DFT results

Within mBJ, rhombohedral ordered In0.5GaAl0.5O3 (R3) is found to have a mean electron mass of 0.34 electron masses.

Within revPBE+D3(BJ), an atomically thin sheet of rhombohedral antimony tritelluride (Sb2Te3) (R-3m) (3 monolayers) (remark: doubtful: the gap is so narrow that the bands may be inverted) is found to have a mean electron mass of 0.09 electron masses.